Calculated properties

formula & symmetry & theory & ΔH$_f$ [eV atom⁻¹] \\
\hline
NiCoSnO5 & Cc & r2SCAN+U+rVV10 & -1.28 \\
SrRu2Si & I4/mmm & r²SCAN & -0.10 \\
ordered ScSn$_{0.5}$Ge$_{0.5}$ & Imma & r²SCAN & -0.72 \\
Co1 Fe6 Ga1 Rh4 & P2/m & r²SCAN & -0.28 \\
As2 Se7 Si1 & P2/c & r2SCAN+rVV10 & -0.13 \\
Y4FeAs4O & I4mm & r2SCAN+rVV10 & -1.85 \\
Ba1 Ca2 Fe1 La1 Mn1 Nb2 O12 & Cc & r2SCANh & -2.99 \\
YIrC2 & Amm2 & r²SCAN & -0.39 \\